Simulation summary

| formula | space group | method | site magnetic moment (max.) [μB] | saturation magnetisation μ_0M_s [T] | Fermi-level spin polarization magnitude [%] | ferromagnetic stabilization energy relative to the lowest competing magnetic order [meV per magnetic atom] |
|---|---|---|---|---|---|---|
| hexagonal ScCrC₂ | P6₃/mmc | r2SCAN meta-GGA | 1.20 | 0.00 | 0.0 | -70 |
| tetragonal MnCu₂P₂ | P4̄m2 | r2SCAN meta-GGA | 3.59 | 0.50 | 9 | 39 |